Computed values

PET-MAD-S 1.6 (machine-learned potential) gives the (11-20) facet of SnSiGe2 (No. 160) (8.4 Å film, hydrogen-capped) a surface energy referenced to the bulk and molecular H2 of 0.328 J/m².
DFT-r2SCAN gives the (110) facet of Ge-I (10.2 Å film, hydrogen-capped) a surface energy referenced to the bulk and molecular H2 of 0.337 J/m².
DFT (LDA) gives the (110) facet of alpha-Sn (No. 227) (9.5 Å film, hydrogen-capped) a surface energy referenced to the bulk and molecular H2 of 0.451 J/m².
DFT-PBE gives the (11-20) facet of SnGe2 (No. 156) (6.3 Å film, hydrogen-capped) (remark: doubtful: it includes the strain energy of another functional's geometry) a surface energy referenced to the bulk and molecular H2 of 0.379 J/m².
DFT-PBE predicts that the (001) facet of Si-III (10.0 Å film, hydrogen-capped) has a surface energy referenced to the bulk and molecular H2 of 0.069 J/m².
DFT-r2SCAN predicts that the (111) facet of C (No. 227) (16.5 Å film, hydrogen-capped) has a surface energy referenced to the bulk and molecular H2 of -0.953 J/m².
PET-MAD-S 1.6+D3(BJ) (machine-learned potential) predicts that the (10-10) surface of 4H-SiC (P63mc) (8.1 Å film, hydrogen-capped) has a surface energy referenced to the bulk and molecular H2 of 0.290 J/m².
DFT (LDA) gives the (001) facet of SiGe (No. 15) (9.6 Å film, hydrogen-capped) (remark: doubtful: it includes the strain energy of another functional's geometry) a surface energy referenced to the bulk and molecular H2 of 0.155 J/m².
PET-MAD-S 1.6 (machine-learned potential) predicts that the (100) facet of Si3CGe2 (No. 119) (7.3 Å film, hydrogen-capped) has a surface energy referenced to the bulk and molecular H2 of -0.096 J/m².
SevenNet-l3i5 (machine-learned potential) gives the (010) facet of SnGeSi4 (No. 44) (8.0 Å film, hydrogen-capped) a surface energy referenced to the bulk and molecular H2 of 0.268 J/m².
DFT-PBEsol gives the (11-20) facet of GeSi2 (No. 156) (5.8 Å film, hydrogen-capped) a surface energy referenced to the bulk and molecular H2 of 0.217 J/m².
SevenNet-l3i5 (machine-learned potential) predicts that the (11-20) facet of Sn3Ge2Si (No. 156) (8.6 Å film, hydrogen-capped) has a surface energy referenced to the bulk and molecular H2 of 0.496 J/m².